HSE06@PBE predicts that the (11-20) surface of MgIn2HfO6 (space group P-3m1) (5.2 Å film) has an ionisation energy of 6.78 eV.